DFT results

Crystal; Space group; Functional; Enthalpy of formation [eV per atom]
tetragonal Rh₅Ir; P4/mmm; r2SCAN meta-GGA; -0.01
orthorhombic Ti₂Mn₂Sn; Cmmm; r2SCAN meta-GGA; -0.07
tetragonal Mg₂Pd₅InSi₂; P4/mbm; r2SCAN meta-GGA; -0.61
monoclinic C₄H₃NO₄S₄; P2₁/c; r2SCAN+rVV10; -0.36
rhombohedral Cs₂KWF₆; R-3m; r2SCAN+U; -2.87
monoclinic Sc₃MgO; Cm; r2SCAN meta-GGA; -1.27
SrMn(SO4)2; R-3; r2SCAN+U; -2.16
tetragonal Rh₅Pt₂; I4/mmm; r2SCAN meta-GGA; -0.01
Ti6NbPd5; Immm; r2SCAN meta-GGA; -0.44
tetragonal Ca₃BiTe₄; I4/mmm; r2SCAN+rVV10; -1.42
SmMg2Cu9; P63/mmc; r2SCAN meta-GGA; -0.17
tetragonal V₄Mo₃Pt; P4/mmm; r2SCAN meta-GGA; -0.27